{"formula": "Mn3LiN", "sg": "Pm-3m", "xc": "r2SCAN", "net magnetization [μB/atom]": 0.00}
{"formula": "Co3CuO4", "sg": "P-4m2", "xc": "r²SCAN+U", "crystal density [g/cm³]": 5.46, "decomposition energy ΔE_d (compound minus competing phases) [meV/atom]": 38}
{"formula": "rubidium ferrite", "sg": "Pna21", "xc": "r2SCAN", "net magnetization [μB/atom]": 0.00}
{"formula": "Ni2CoP", "sg": "P4/nmm", "xc": "r²SCAN+rVV10", "crystal density [g/cm³]": 7.84, "decomposition energy ΔE_d (compound minus competing phases) [meV/atom]": 209, "cohesive energy of the solid [eV atom⁻¹]": 4.80, "density of states at the Fermi energy [per eV per atom]": 0.45}
{"formula": "Fe4Al2O9", "sg": "P-3c1", "xc": "r2SCAN", "net magnetization [μB/atom]": 0.00}
{"formula": "InLiNaGe", "sg": "P-3m1", "xc": "a learned potential, on a structure that the potential relaxed and DFT didn't", "volume of the MLFF-optimized structure without DFT optimization [Å^3/atom]": 21.37, "formation energy from a machine-learning potential on its own relaxed structure without DFT relaxation [eV atom⁻¹]": -0.227, "machine-learned force field energy above the hull of competing phases (MLFF-optimised geometry, not optimised by DFT) [meV/atom]": 21}
{"formula": "Sn2O", "sg": "C222", "xc": "r²SCAN+rVV10", "net magnetization [μB/atom]": 0.00}
{"formula": "AlMn6V3Si2", "sg": "Immm", "xc": "r2SCAN", "crystal density [g/cm³]": 5.86, "decomposition energy ΔE_d (compound minus competing phases) [meV/atom]": 32, "cohesive energy of the solid [eV atom⁻¹]": 4.22, "density of states at the Fermi energy [per eV per atom]": 0.35}
{"formula": "Na5LiB6O12", "sg": "C2", "xc": "r2SCAN", "average volume per atom [Å^3/atom]": 10.5}
{"formula": "AcS2", "sg": "C2/m", "xc": "r2SCAN", "average volume per atom [Å^3/atom]": 27.5}
{"formula": "KTlBr4", "sg": "Pnna", "case": "(112) surface", "xc": "r²SCAN+rVV10", "E_surf [J m⁻²]": 0.18}
{"formula": "HfNiS3", "sg": "P-31c", "xc": "r²SCAN+rVV10", "average volume per atom [Å^3/atom]": 18.6}